Ir(111)-(2×2)-O (θ = 1/4, fcc sites), surface Ir atom (bonded to 9 Ir, and to O and C of the adsorbate; 1.3 Å below the adsorbate-free surface's top heavy atom) beside reacted CoCp(CO)2 (split into C6H5CoO (on Ir) and CO (on Ir)), coverage = 0.98/nm2; r2SCAN+rVV10 (remark: other products may be lower); shortest Ir-Ir bond distance 2.63 Å; maximum bond distance r_max(Ir–Ir) 2.80 Å; length of the Ir-O bond to the adsorbed species 2.20 Å; length of the Ir-C bond to the adsorbed species 2.40 Å